First-principles data

## gaseous BH2(NH3), name: amminedihydridoboron
ωB97M-V//ωB97X-D3(BJ) results
H 1s share of the extra electron's orbital in the fragmented anion: 84 %
share of the extra electron's orbital in the fragmented anion that lies outside the free atoms' occupied shells: 9 %
root-mean-square radius of the extra electron's orbital in the fragmented anion: 1.6 Å

## the transition state for diffusion of O into the Ni/Si-terminated NiSi(111) surface, axes b < a < c, the most weakly bound atom of an adsorbed layer of 5.2 O atoms/nm² (4 per cell), with the others left on the surface, between its most stable site up to 2.15 Å deep and that 2.15 to 4.3 Å deep
rev-vdW-DF2 results
remark: the layer reconstructs the surface, and other reconstructions may be lower
vibrational frequency of O in the fixed host (lower of two modes across the path): 240 cm⁻¹
vibrational frequency of O in the fixed host (higher of two modes across the path): 620 cm⁻¹

## one fluorine atom replacing a host atom in the outermost atomic plane of the stepped (211) face of rhodium, fluorine relaxes away from the ideal site
rev-vdW-DF2 results
remark: this method missed its lab check on pure metals
substitution energy (F taken from gaseous HF minus ½ H2, Rh returned to solid Rh): -0.02 eV
segregation energy (from the like site 4.5 Å deep, negative if this site is favored): -3.69 eV

## gaseous thd, name: the neutral radical of the 2,2,6,6-tetramethyl-3,5-heptanedionato ligand
binary-encounter-Bethe (BEB) theory on Hartree-Fock orbitals with an ωB97M-V threshold results
remark: not checked against measurements
total electron-impact ionization cross section at 70 eV: 27.3 Å²
total electron-impact ionization cross section at 100 eV: 27.2 Å²
total electron-impact ionization cross section at 200 eV: 22.2 Å²
total electron-impact ionization cross section at 500 eV: 13.2 Å²
total electron-impact ionization cross section at 1000 eV: 8.09 Å²